Crystal; Symmetry; Case; Theory; Remark; Result
tantalum; Im-3m; B diffusing interstitially; r2SCAN+rVV10 on rescaled r2SCAN geometries; the same calculation in r2SCAN missed its lab check on diffusivities; "3D migration energy barrier Em without zero-point correction 1.02 eV; 3D diffusion barrier with r2SCAN zero-point correction 0.99 eV"
Au; Fm-3m; Cl migration by the interstitial mechanism; r2SCAN meta-GGA; "not checked against measurements; the small cell strains the interstitial, raising its energy; the small cell strains the saddle, raising its energy; the barrier differs much at the rougher settings that chose the path"; "3D migration energy barrier Em without zero-point correction 0.34 eV; migration energy for three-dimensional diffusion including zero-point energy 0.33 eV"
hafnium nitride; Fm-3m; Cl diffusing interstitially, in its equilibrium configuration Cl kicks out a host N atom and occupies its site; RPBE on rescaled r2SCAN geometries; "not checked against measurements; the small cell strains the interstitial, raising its energy; the small cell strains the saddle, raising its energy"; "3D migration energy barrier Em without zero-point correction 1.74 eV; 3D diffusion barrier with r2SCAN zero-point correction 1.74 eV"
NiSi2; Fm-3m; H migration by the interstitial mechanism; r2SCAN meta-GGA; "not checked against measurements; reaching this path from the most stable site may cost more"; "3D migration energy barrier Em without zero-point correction 0.19 eV; migration energy for three-dimensional diffusion including zero-point energy 0.19 eV"